gaseous tetramethoxysilane (Si(OMe)4), O atom (bonded to C and Si; one of 4 alike), free molecule; r2SCAN ΔSCF on r2SCAN+rVV10 geometries; core-level O 1s binding energy (from the vacuum level, calibrated to one measured line) 538.00 eV; core-level O 1s binding-energy shift (relative to O bonded to 2 H in gaseous H2O) -1.90 eV; initial-state part of the O 1s shift (relative to O bonded to 2 H in gaseous H2O) -0.28 eV; final-state (screening) part of the O 1s shift (relative to O bonded to 2 H in gaseous H2O) -1.62 eV
wurtzite GaN with Zn on 16.7% of the cation sites and Ge on 16.7% of the cation sites, stress-free, one quasi-random Ga32Zn8Ge8N48 cell; DFT (PBEsol) (remark: not checked against measurements); static permittivity perpendicular to c (at fixed strain) 10.89; static permittivity along c (at fixed strain) 11.94
Y_Al substitutional defect at the 180° DW on (21-30) in wz-AlN, IDB* with kinks every 2½ cells, wall stepping by motion of these kinks, -2% biaxial strain perpendicular to the polar axis, charge state 0, one defect per 81 Å² of wall area; r2SCAN+rVV10 (remark: not checked against measurements); size of its energy difference between the two domains 0.000 eV
bare Cu(111), S atom (bonded to 2 O, and to Cu of the surface) of intact adsorbed SO2, coverage 1.14 per nm²; RPBE ΔSCF on r2SCAN+rVV10 geometries (remark: not checked against measurements); core-level S 2p3/2 binding-energy shift (relative to S bonded to 2 O in gaseous SO2, after adding the adsorbate-free surface's work function) -5.83 eV
atomic H adsorbed on Al-terminated θ-CuAl2(001); rev-vdW-DF2; net Bader charge on the adsorbate -0.71 e; work function change on adsorption (one adsorbate per 1.46 nm²) 0.16 eV; highest harmonic wavenumber of the adsorbate 1714 cm-1
one Cu atom on free-standing monolayer 1H-MoS2 with a 21.8° tilt boundary of pentagons and heptagons, with Mo-Mo bonds, at the transition state for passing through; r2SCAN+rVV10; deformation energy of the sheet 1.08 eV
amorphous Si36O75H6 cell representing SiO2 with one OH per six silicon atoms, one Ne atom, at the bottleneck of one simulation cell, within a ring of 7 Si and 7 O, centered 2.15 Å from the nearest atom of the unperturbed glass, shortest contact Ne···O 2.52 Å; r2SCAN+rVV10 (remark: the glass is a bond-switching model); length of the hop over the barrier 4.3 Å; largest net move of an atom of the glass in the hop over the barrier 0.2 Å; barrier of that single hop from its shallower side (at coarser settings) 0.15 eV; barrier of that single hop from its deeper side (at coarser settings) 0.35 eV
a-BN with sp² hybridization, one He atom, lowest-energy interstitial site of one cell, centre 3 Å from the nearest pristine host atom, shortest contact with the host He···B 3.00 Å; PBE0-D3(BJ) on r2SCAN+rVV10 geometries (remark: not checked against measurements; the glass is a bond-switching model); solution energy (from the free gas, negative if bound) -0.05 eV
Zr5GaSn3 (P63/mcm), r2SCAN structure; LAK + Boltzmann transport with a constant mean free path (remark: not checked against measurements); transverse orbital magnetoresistance Δρ/ρ (averaged over three axes, with field times mean free path at 100 T nm) 4.3 %; transverse orbital magnetoresistance Δρ/ρ (averaged over three axes, with field times mean free path at 1000 T nm) 85 %; longitudinal orbital magnetoresistance Δρ/ρ (averaged over three axes, with field times mean free path at 100 T nm) 1.8 %; longitudinal orbital magnetoresistance Δρ/ρ (averaged over three axes, with field times mean free path at 1000 T nm) 26 %
baddeleyite-type hafnium oxide, Al_Hf defect, +1 charge state, 1 × 10²⁰ defects per cm³, excluding phonon scattering by free carriers; HSE06 (partly with r2SCAN force constants) + T-matrix and Boltzmann transport (remark: the same calculation in r2SCAN missed its lab check on dopants that give free carriers; the host's anharmonic force constants fit less well than usual; rough, as a distortion around the defect is nearly unstable); mean phonon-defect scattering rate from the mass change alone (1.5 THz) 0.71 ns⁻¹; mean phonon-defect scattering rate from the mass change alone (2 THz) 2.2 ns⁻¹; mean phonon-defect scattering rate from the mass change alone (3 THz) 13 ns⁻¹; mean phonon-defect scattering rate from the mass change alone (4 THz) 37 ns⁻¹; mean phonon-defect scattering rate from the mass change alone (6 THz) 51 ns⁻¹; mean phonon-defect scattering rate from the mass change alone (8 THz) 20 ns⁻¹
clean bixbyite-type In2O3(111), etch step CH3F(g) → CH3 (on 1 O) + F (on 2 In) (CH3F breaking its C-F bond), 1.78 nm² surface cell; HSE06-D3(BJ)//r2SCAN+rVV10 (remark: not checked against measurements); adsorption energy before reaction (negative if bound) -0.57 eV; reaction energy (from the separated reactants to the product) -2.04 eV
rhombohedral ZnInGaO4 (indium gallium zinc oxide) (#160), Pt_Zn defect; DD-RSH-CAM; emission width at 300 K (electron capture at charge +2) 0.71 eV